DFT results

* Hf-Nb-Zn compound Hf2NbZn in P4/mmm: HSE06 density of states within about 0.2 eV of the Fermi level 0.958 states/eV per atom, mean Fermi velocity 3.896 10⁵ m/s
* ordered TiS0.5Se1.5 in Pm, [100] axis strained uniaxially by +3%: PBEsol density of states within about 0.2 eV of the Fermi level 0.264 states/eV per atom
* CaF2-type platinum dialuminide, [111] axis strained uniaxially by -1.2%: rVV10+SOC density of states within about 0.2 eV of the Fermi level 0.409 states/eV per atom, mean Fermi velocity 9.205 10⁵ m/s, energy relative to the unstrained cell 0.964 meV/atom, uniaxial stress, positive in tension -1.433 GPa
* Ti2CoAl3 in P4/mmm: r2SCAN density of states within about 0.2 eV of the Fermi level 0.719 states/eV per atom
* Hf-W-Al compound Hf2WAl3 in R-3m, [0001] axis strained uniaxially by +3%: SG4 density of states within about 0.2 eV of the Fermi level 0.646 states/eV per atom, energy relative to the unstrained cell 10.56 meV/atom, uniaxial stress, positive in tension 6.641 GPa
* Nb-Pt compound NbPt2 in Immm, +3% [010] uniaxial strain, lateral dimensions fixed: rMS-RPBEl density of states within about 0.2 eV of the Fermi level 0.524 states/eV per atom, mean Fermi velocity 6.380 10⁵ m/s, energy relative to the unstrained cell 16.34 meV/atom, uniaxial stress, positive in tension 11.05 GPa
* AlB2-type zirconium diboride in P6/mmm, [0001], [1-100] shear strain component = +4.5%: PBEsol density of states within about 0.2 eV of the Fermi level 0.107 states/eV per atom, Drude plasma energy (mean over directions) 4.445 eV, resistivity times mean free path, ρλ (mean over directions) 22.78 10⁻¹⁶ Ω m², energy relative to the unstrained cell 16.85 meV/atom, shear stress 11.95 GPa
* ordered Sn0.25Si0.75 in P-6m2: PBEsol density of states within about 0.2 eV of the Fermi level 0.122 states/eV per atom
* Ba-Mg-Ga compound BaMgGa in P4/nmm: r2SCAN density of states within about 0.2 eV of the Fermi level 0.677 states/eV per atom, Drude plasma energy (mean over directions) 3.252 eV, Drude plasma energy (in the basal plane) 3.927 eV, Drude plasma energy (along c) 0.946 eV, resistivity times mean free path, ρλ (mean over directions) 20.75 10⁻¹⁶ Ω m², resistivity times mean free path, ρλ (in the basal plane) 14.26 10⁻¹⁶ Ω m²
* CsLiCdF6 (cesium lithium cadmium fluoride) in P312: r2SCAN density of states within about 0.2 eV of the Fermi level 1.083 states/eV per atom
* LaY2Cu in P4/mmm: PBEsol+SOC density of states within about 0.2 eV of the Fermi level 1.400 states/eV per atom, mean Fermi velocity 2.675 10⁵ m/s
* PdCu3 in Pmm2: HISS density of states within about 0.2 eV of the Fermi level 0.219 states/eV per atom, mean Fermi velocity 9.892 10⁵ m/s